DFT results

* Cd2ZnTe3 (Cc), (010) surface: band alignment in G0W0 (on r2SCAN's bands) G₀W₀ ionisation potential (IP) 6.32 eV, electron affinity χ at the G_0W_0 level 4.41 eV, G0W0 driving force for photocatalytic hydrogen evolution at pH 7 -0.39 eV, E(O2/H2O) − E_VBM (G0W0, pH 7) 1.06 eV, limiting driving force for water splitting at pH 7 on the most stable surface (G0W0) -0.39 eV
* (010) Be₂CdSe₃ surface (#43): band alignment in G0W0 (on r2SCAN's bands) G₀W₀ ionisation potential (IP) 6.97 eV, EA (G0W0, most stable surface) 3.13 eV
* (101̄1) BaMg₂P₂ surface (#164): band alignment in G0W0 (on r2SCAN's bands) G₀W₀ ionisation potential (IP) 4.47 eV, EA (G0W0, most stable surface) 2.32 eV
* ZnAlON (Pmn21), (110) surface: band alignment in G0W0 (on r2SCAN's bands) G₀W₀ ionisation potential (IP) 7.52 eV, EA (G0W0, most stable surface) 3.18 eV